Calculated properties

Formula & Symmetry & System & experiment & Method & Result \\
\hline
ZnO & R3m & (11-20) surface, 8.1 Å film & ZnO (P63mc): ionisation energy = 8 eV (approximate) & DFT (LDA) & ionization energy 5.92 eV \\
ZrV2O7 & Pa-3 & Fe substituting for Zr, 1 in 4 & - & hybrid DFT (HSE06) & ΔE$_{sub}$ 9.05 eV \\